Simulation summary

We ran r²SCAN+rVV10 on BiAuTeSe (Cm) and found that its net magnetic moment μ is 0.00 μB/atom.

When dhcp cobalt (P63/mmc) is calculated with DFT-r2SCAN, the net magnetic moment μ is 1.78 μB/atom. Experiment gives Co (phase not stated) a saturation moment per atom of 1.72 μB (at absolute zero).

We ran r²SCAN+U on Mg2Cd5FeSn4O16 (P1) (remark: the magnetic order is undecided) and found that its net magnetic moment μ is 0.00 μB/atom.

We ran DFT-r2SCAN on Cs3HSe2O8 phase III and found that its net magnetic moment μ is 0.00 μB/atom.

When Ru7C (ruthenium carbide) (P-6m2) is calculated with DFT-r2SCAN, the net magnetic moment μ is 0.00 μB/atom.

When intermetallic CuAl (C2/m) is calculated with DFT-r2SCAN, the net magnetic moment μ is 0.00 μB/atom.

When Cu3FeRh4O9 (copper iron rhodium oxide) (P-6m2) is calculated with r²SCAN+U+rVV10 (remark: the magnetic order is undecided), the net magnetic moment μ is 0.10 μB/atom.

We ran r²SCAN+rVV10 on InCr2BS6 (P21/c) and found that its net magnetic moment μ is 0.00 μB/atom.

When MoTcP2 (molybdenum technetium phosphide) (Pmm2) is calculated with DFT-r2SCAN, the net magnetic moment μ is 0.00 μB/atom.

We ran DFT-HSE06 on Fe3ScO6 (iron scandium oxide) (C2/c) and found that its net magnetic moment μ is 0.00 μB/atom.

We ran r²SCAN+rVV10 on (ClO2F)(ClOF3) (Pnma) and found that its net magnetic moment μ is 0.00 μB/atom.

When Ba3Os5O15 (P4/mbm) is calculated with DFT-r2SCAN, the net magnetic moment μ is 0.00 μB/atom.

When Cr2ZnN (chromium zinc nitride) (P63/mmc) is calculated with DFT-r2SCAN, the net magnetic moment μ is 0.00 μB/atom.

When La2MgPtSe5 (lanthanum magnesium platinum selenide) (P21/c) is calculated with DFT-r2SCAN, the net magnetic moment μ is 0.00 μB/atom.

We ran DFT-r2SCAN on intermetallic Mn2HfAl (Fm-3m) and found that its net magnetic moment μ is 1.35 μB/atom.

We ran DFT-r2SCAN on Cu3VO6 (copper vanadium oxide) (P21/c) and found that its net magnetic moment μ is 0.00 μB/atom.

When Cs3LiSr6Si16 (cesium lithium strontium silicide) (I-42d) is calculated with DFT-r2SCAN, the net magnetic moment μ is 0.00 μB/atom.

We ran DFT-r2SCAN on Au2GeMoO6 (P3) (remark: the magnetic order is undecided) and found that its net magnetic moment μ is 0.00 μB/atom.

We ran r²SCAN+rVV10 on samarium tantalum oxynitride perovskite (remark: 4f moments left out) and found that its net magnetic moment μ is 0.00 μB/atom.

When Fe2Co4AlSi (P4/mmm) is calculated with DFT-r2SCAN, the net magnetic moment μ is 1.38 μB/atom. Measurements on Co2FeAl0.5Si0.5 (alloy, Heusler, Fm-3m) find a saturation moment per atom of 1.38 μB (epitaxial film, low temperature, SQUID magnetometry).

When CuAl3O6 (copper aluminum oxide) (P-3m1) is calculated with DFT-r2SCAN (remark: the magnetic order is undecided), the net magnetic moment μ is 0.20 μB/atom.

When KGaTe2 (potassium gallium telluride) (I-42d) is calculated with DFT-HSE06, the net magnetic moment μ is 0.00 μB/atom.

We ran DFT-r2SCAN on Mn2Si3O8 (P-4) and found that its net magnetic moment μ is 0.00 μB/atom.

When CuOs2O6 (copper osmium oxide) (Immm) is calculated with r²SCAN+U, the net magnetic moment μ is 0.00 μB/atom.

When Ba2Al2Se5 (C2/c) is calculated with r²SCAN+rVV10, the net magnetic moment μ is 0.00 μB/atom.

When Sc2ZrO5 (scandium zirconium oxide) (P21/c) is calculated with DFT-r2SCAN, the net magnetic moment μ is 0.00 μB/atom.

When BaNi2N2 (I4/mcm) is calculated with DFT-r2SCAN (remark: the magnetic order is undecided), the net magnetic moment μ is 0.24 μB/atom.

When intermetallic TiTaCr (Imma) is calculated with DFT-r2SCAN, the net magnetic moment μ is 0.00 μB/atom.

We ran DFT-r2SCAN on Nb6C (P-3m1) and found that its net magnetic moment μ is 0.00 μB/atom.

When intermetallic LiFeAu2Al2 (P-3m1) is calculated with DFT-r2SCAN, the net magnetic moment μ is 0.00 μB/atom.

We ran r²SCAN+U on Cr2ThO4 (chromium thorium oxide) (I41/a) and found that its net magnetic moment μ is 0.00 μB/atom.

When SnGe2Si (C2/c) is calculated with DFT-r2SCAN, the net magnetic moment μ is 0.00 μB/atom.